Calculated properties

RPBE-D3//r2SCAN+rVV10 gives acetylacetone (enol) adsorbed on fluorinated hexagonal La2O3(0001), with 15.0 F per nm² (molecularly adsorbed at 0.83 per nm²) (remark: not checked against measurements; one of several forms of this termination; the surface is metastable, as it has a lower form) a binding energy to the surface (negative if bound) of -0.91 eV. harmonic transition-state theory on r2SCAN+rVV10//rev-vdW-DF2 predicts that the elementary step SiHCl3* → SiHCl2* + Cl* on the EtCp-precovered (3.4 per nm²) Si-terminated CoSi2(111) surface (lateral cell area: 1.49 nm²) (remark: the same calculation in rev-vdW-DF2 missed its lab check on clean surfaces' barriers; the layer has a lower arrangement that the search missed; the barrier may be too high, as the path starts above the reactants' lowest state; the barrier may be too low, as DFT didn't follow the whole path) has a log10(k1/s⁻¹), forward step, T = 200 °C of -8.1, a log10(k1/s⁻¹), forward step, T = 300 °C of -4.5, a log10(k1/s⁻¹), forward step, T = 400 °C of -1.9 and a log10(sr) at 300 °C, with sr the reactive sticking coefficient without blocking by the layer of -17.0. r2SCAN+rVV10 gives the band of the O-H stretch of hydrogen-bonded OH bonded to Si (one mode per cell) at the reacting site after the step O-SiH2(NEt2)* + H2O → O-SiH2(OH)* + HNEt2 (earlier: SiH2(NEt2)2 binds at O-H and loses NEt2 as HNEt2) on amorphous InGaZnO4 with 6.9 OH per nm² (1.2 nm² cell) (remark: not checked against measurements; one small patch, and a learned potential made the glass; the product may have lower forms) an IR intensity per cell with the field normal to the surface of 17 km/mol. LC-ωPBE gives an unsaturated bond on a Si atom bonded to three N atoms, close to the interface of Si3N4 on the polar faces of GaN (1.0 Å into the amorphous Si3N4 from interface 2, the N face, (000-1), of GaN against Si3N4, total charge 0, reaction: Si• + HF → Si-F + H) (remark: one path at one site in one model; not checked against measurements) a reaction energy from isolated reactants to isolated products of -0.84 eV. binary-encounter-Bethe (BEB) theory on G0W0 levels//ωB97X-D3(BJ) gives gaseous GaCl3(thf) (name: trichloro(tetrahydrofuran)gallium) (remark: not checked against measurements) a total ionisation cross section σ_ion for 100 eV electrons of 23.9 Å², a total ionisation cross section σ_ion for 200 eV electrons of 19.2 Å², a total ionisation cross section σ_ion for 500 eV electrons of 11.5 Å² and a total ionisation cross section σ_ion for 1000 eV electrons of 7.09 Å². CCSD(T)//ωB97X-D3(BJ) predicts that the gas-phase ion-pair formation e⁻ + TiF4(NH3) → TiF3(NH3)⁺ + F⁻ + e⁻ (remark: not checked against measurements) has a thermodynamic threshold energy at 0 K of 9.36 eV. r2SCAN ΔSCF on r2SCAN+rVV10 geometries predicts that an N atom (in C8H26HfN4; bonded to 2 C and Hf; one of 2 alike) of reacted Hf(NMe2)4 (turned into C8H26HfN4 (with H2 from the slab, on O)) on non-crystalline Ta2O5 carrying 4.7 OH per nm² of surface (θ = 0.79 nm⁻²) (remark: its lab check passed, but had no case like this; one small patch, and a learned potential made the glass; the surface is metastable, as it has a lower form; other products may be lower) has a N 1s binding energy (referenced to the vacuum level of the adsorbate-free surface, calibrated to one measured line) of 402.73 eV. HSE06 ΔSCF on r2SCAN+rVV10 geometries predicts that a C atom (in C12H15HfO; bonded to H, 2 C and Hf; one of 8 alike) of the adsorbed product of the step O-Hf(MeCp)2(OMe)* + H2O → O-Hf(MeCp)2(OH)* + MeOH (earlier: Hf(MeCp)2Me(OMe) binds at O-H and loses Me as CH4) on low-cristobalite SiO2 (101) facet terminated by single silanols at 4.9/nm² (θ = 0.61 nm⁻²) (remark: not checked against measurements; the product may have lower forms) has a core-level C 1s binding-energy shift (relative to C bonded to H, 2 C and Hf in gaseous Hf(MeCp)2Me(OMe), a mean over 4 such atoms) of 0.48 eV. r²SCAN predicts that interstitial oxygen close to the interface of Al2O3 with the (0001) face of 4H-SiC (Al2O3/4H-SiC(000-1) C-face interface 2, 5.2 Å into the amorphous Al2O3, neighbours 2 Al at q = 0 and 3 Al at q = -2) (remark: one site in one model; one charge is only metastable; the defect moves or rebonds away from this site; its depth differs with its charge; the same calculation in HSE06 missed its lab check) has a trap energy ET − EV for the 0/-2 transition, with EV of 4H-SiC of -0.26 eV. HSE06 on r2SCAN+rVV10 geometries gives a freestanding (010)-oriented Hf0.5Zr0.5O2 thin film 6 cation layers thick, cut from the ferroelectric orthorhombic Pca2_1 phase (2 HCl adsorbed for every 27 Å² of each face, alternately stacked Hf and Zr planes, polar direction parallel to c) (remark: not checked against measurements; the bare film is only metastable; sensitive to the arrangement of H) a Δ(E_vac − E_VBM) relative to the bare film (bulk VBM, mean of the two faces) of 1.05 eV. r2SCAN+rVV10 predicts that Bi/Pd(111) (single adatom, B step, triangular microfacet) (remark: the slab's magnetism may be an artefact) has an energy at the lower step edge relative to the terrace of -0.868 eV. r²SCAN gives an O atom (bonded to 2 In and 2 Ga; 3.86 Å from the defect) at an O vacancy (charge +2; the missing O was bonded to 1 In and 2 Ga; nearest metals Ga at 2.1 Å, Ga at 2.2 Å, In at 2.3 Å, Ga at 3.2 Å and In at 3.5 Å) in amorphous indium-gallium oxide (2:1 In:Ga) (remark: not checked against measurements; a learned potential made the glass; without the cell's charged background, about 0.2 eV higher per unit of positive charge; with the core hole its sign may differ) a ΔEB(O 1s, initial state) with respect to the pristine-film O average of 0.42 eV and an initial-state chemical shift of the O 1s XPS binding energy from the same atom's defect-free value of 0.54 eV.